{"formula": "Pt3Al", "sg": "#127", "case": "Bi substituting for Al, sublattice concentration 1/8", "xc": "r²SCAN+SOC", "remark": "doubtful: it includes the strain energy of another functional's geometry", "substitutional energy [eV]": 3.49}